According to r²SCAN+rVV10, against HSE06's band edges, Si on O's site in alpha-PtO2 in P-3m1 has a donor energy level below the bottom of the conduction band of 1.67 eV, an energy of the defect's acceptor level (E_VBM = 0) of 1.30 eV, a deepest defect transition level, from the nearer of the VBM and CBM of 1.30 eV, a defect emission peak energy of 1.48 eV and a classical energy barrier to non-radiative capture at the defect of 3.44 eV.
At the a hydrogen-like model (on r²SCAN's band mass) level, H_{i} in CuAg2AsO4 in P1 (remark: a hydrogen-like estimate) shows a HSE06 donor charge transition level below the conduction band minimum of 0.11 eV and a depth of the deepest CTL from the closest band edge (HSE06 hybrid functional) of 0.11 eV.
At the hybrid DFT (HSE06) level, stannite-type SnHgCu2S4 shows a volume per atom of 21.6 Å3/atom.
According to hybrid DFT (HSE06), NbYN2 in Pnma has a calculated band gap of 0.00 eV.
According to DFT (r2SCAN), SnV72Ge23N24 in Fmm2 has a heat of formation of -0.80 eV/atom.
At the RPBE level, the (0001) facet of BiIn3Te in P3m1 (remark: relaxed again to a volume 12% larger than its try's) shows an E_ads(H) from RPBE of 0.70 eV.
At the r²SCANh level, Al8As7N in F-43m shows a calculated band gap of 0.53 eV.
At the DFT-PBEsol level, ZnHgTe2 in P-4m2 shows a volume per atom of 31.0 Å3/atom.
At the DFT (r2SCAN) level, Li3YPt2 in C2/m shows a bulk modulus B_0 of 62 GPa.
According to DFT (r2SCAN), NiSc3Si3 in Pnma has a mean E_vac for a set of vacancies of 1.84 eV.
According to derived from HSE06, and from the study of self-trapping (r²SCAN, with the carrier's self-interaction removed), with any spin-orbit correction, trirutile-type magnesium ditantalate has a calculated band gap (including any spin-orbit correction) minus the self-trapped electron level depth of 2.95 eV.
According to DFT-PBEsol, Pa15GeN16 in Im-3m has a magnetic moment per atom of 0.00 μB per atom.
According to DFT (r2SCAN), Ga2FeMn in P4/mmm has a volume per atom of 13.5 Å3/atom.
According to DFT (r2SCAN), GdMg2Ir in Cmcm has a volume per atom of 21.6 Å3/atom.
At the DFT (r2SCAN) level, Ga2AsS in P4/mmm shows a heat of formation of -0.31 eV/atom.
According to DFT (r2SCAN), CuSb2As in P4mm has a mass density of 7.15 g cm⁻³, a decomposition energy ΔE_d (compound minus competing phases) of 188 meV/atom, a cohesive energy (E_coh) of 2.78 eV/atom and a D(E_F) of 0.40 per eV per atom.